Formula & Symmetry & Case & Method & Calculated electronic band gap [eV] \\
\hline
scandium titanium phosphide (Sc$_{8}$TiP$_{6}$) & #148 & at 1.5 GPa & DFT-HSE06 & 0.00 \\